Calculated properties

## L12 Ni₃In, sheared by +4.5% between the [001] and [110] axes
MS2 results
DOS near E_F (about ±0.2 eV): 0.553 states/eV per atom
average electron speed at the Fermi level: 3.247 10⁵ m/s
DOS spin polarization near E_F: -46.63 %
largest local spin magnetic moment μ_spin: 0.414 Bohr magnetons

## Cr2Al (space group P-3m1), spins parallel
HSE06 hybrid DFT results
computed energy gap: 0.00 eV

## Y₂Hf₂Co₃ (space group R3̄m, #166)
SevenNet-0 (machine-learned potential) results
remark: doubtful: it relaxed to a cell whose proportions differ from the given one's by over 8%; without LO-TO splitting
highest-frequency Γ mode without LO–TO splitting: 182 cm-1

## CrO2 (space group R3m), on the lattice of MoO2
r2SCAN+D3(BJ) results
average nearest-neighbor distance: 1.966 angstrom
mean distance between the chromium site and the 6 closest atoms: 1.966 angstrom

## VPdAu₆ (space group C2/m, #12)
r2SCAN meta-GGA results
mean distance between the vanadium site and the 12 closest atoms: 2.878 angstrom

## MoO₃ (molybdenum trioxide) (space group P6/mmm, #191)
SCAN+rVV10 results
DOS near E_F (about ±0.2 eV): 0.149 states/eV per atom

## ScSb₃Se₆ (space group R3̄m, #166)
HSE06 hybrid DFT results
computed energy gap: 0.36 eV

## Y₆Fe₄AgAu (space group I4/mmm, #139)
MACE-MPA-0 (machine-learned potential) results
elastic stiffness coefficient c44: 26.74 GPa
Hill-averaged Poisson ratio: 0.256
aggregate compressional wave velocity V_P: 3.578 km s⁻¹
transverse wave speed c_T in a polycrystalline solid: 2.049 km s⁻¹
Debye temperature from elastic constants: 244.0 K

## ScMn2Ga4 (space group I4/mmm)
DFT (PBEsol) results
elastic stiffness coefficient c13: 44.45 GPa
elastic stiffness coefficient c33: 267.1 GPa
elastic stiffness coefficient c44: 46.83 GPa
largest local spin magnetic moment μ_spin: 2.108 Bohr magnetons
Hill-averaged Poisson ratio: 0.261
aggregate compressional wave velocity V_P: 5.395 km s⁻¹

## Li2CaGe (space group Fm-3m)
HSE06 hybrid DFT results
atomic volume: 18.0 A^3/atom

## NbNiCo₂ (space group P4/mmm, #123)
DFT (PBEsol) results
E_f: -0.25 eV per atom

## PtV₂SnS₈ (space group P2/m, #10)
PBEsol+DMFT results
computed energy gap: 0.00 eV

## In₃AlP₃Bi (space group Pm, #6)
DFT (PBEsol) results
E_f: -0.12 eV per atom

## Ag₂TlFeS₄ (space group I4̄, #82)
PET-OMat-S (machine-learned potential) results
polycrystalline shear modulus in the Voigt-Reuss-Hill approximation: 14.39 GPa
Young's modulus (Voigt–Reuss–Hill average): 39.47 GPa
elastic stiffness coefficient c11: 63.53 GPa
elastic stiffness coefficient c12: 45.60 GPa
elastic stiffness coefficient c13: 45.77 GPa
elastic stiffness coefficient c33: 59.34 GPa

## CdMg5Se6 (space group P3m1)
r2SCAN meta-GGA results
elastic stiffness coefficient c33: 84.77 GPa
elastic stiffness coefficient c44: 15.09 GPa
Hill-averaged Poisson ratio: 0.346
aggregate compressional wave velocity V_P: 4.479 km s⁻¹
transverse wave speed c_T in a polycrystalline solid: 2.175 km s⁻¹
Debye temperature from elastic constants: 243.7 K

## LaSm5IrSe2 (space group Amm2)
MACE-MPA-0 (machine-learned potential) results
remark: without LO-TO splitting
highest-frequency Γ mode without LO–TO splitting: 139 cm-1

## Li2ZnSi (space group F-43m)
DFT (PBEsol) results
lowest zone-center optical phonon frequency (negative if imaginary): 226.8 cm-1

## LiSr₂AuO₄ (space group P4/mmm, #123)
vdW-DF2 results
elastic stiffness coefficient c13: 27.64 GPa
elastic stiffness coefficient c33: 150.5 GPa
elastic stiffness coefficient c44: 31.25 GPa
Hill-averaged Poisson ratio: 0.304
aggregate compressional wave velocity V_P: 4.702 km s⁻¹
transverse wave speed c_T in a polycrystalline solid: 2.497 km s⁻¹

## Ba₄Mg₄AlGa₃ (space group I4mm, #107), uniaxial strain ε = -0.75% along [110]
PET-OMat-S (machine-learned potential) results
atomic volume: 31.3 A^3/atom

## Ti7Fe4Co2 (space group C2/m), at 6 GPa
EAM (force field) results
atomic volume: 13.9 A^3/atom

## La₂Ga₂In₂O (space group I4/mmm, #139)
HSE06 hybrid DFT results
K_0: 41 GPa

## Mg2MoInO6 (space group R3)
DFT (PBEsol) results
atomic volume: 11.1 A^3/atom

## Cr4PdAlS8 (space group F-43m), spins up-up-down-down
DFT (PBEsol) results
largest local spin magnetic moment μ_spin: 2.601 Bohr magnetons
energy relative to the ferromagnetically initialized state: 36.31 meV per Cr atom
DOS near E_F (about ±0.4 eV): 0.494 states/eV per atom

## 3R-TaS2 (space group R3m), -0.5% biaxial strain in the (0001) plane
DFT-LDA results
DOS near E_F (about ±0.2 eV): 0.751 states/eV per atom
average electron speed at the Fermi level: 2.852 10⁵ m/s
E(ε) − E(0): 0.770 meV atom⁻¹
average in-plane stress (tensile positive): -1.456 GPa

## Cd4S3Se (space group Pm), +3% shear strain between [100] and [001]
HSE06 hybrid DFT results
electron effective mass m*: 0.15 m₀

## Eu₂BiSb₂ (space group Immm, #71), uniaxial strain ε = -1% along [010]
PET-OMat-S (machine-learned potential) results
atomic volume: 31.9 A^3/atom

## WAl₅ (space group R32, #155), (101̄0) in-plane biaxial strain of -2%
HSE06 hybrid DFT results
atomic volume: 14.8 A^3/atom

## W₂VCo₂Si₄ (space group P3m1, #156)
DFT (PBEsol) results
atomic volume: 14.2 A^3/atom

## Ta3W2Mo3 (space group Imm2)
PET-MAD-S 1.6 (machine-learned potential) results
K_0: 183 GPa

## Cs3NaAu2Sb2 (space group Pm)
DFT (PBEsol) results
electron effective mass m*: 0.50 m₀

## SnVF₅ (space group Immm, #71), spin-paired calculation
r2SCAN meta-GGA results
atomic volume: 16.0 A^3/atom

## Pb₂Lu₂O₅ (space group P4/mmm, #123)
DFT (PBEsol) results
E_f: -2.22 eV per atom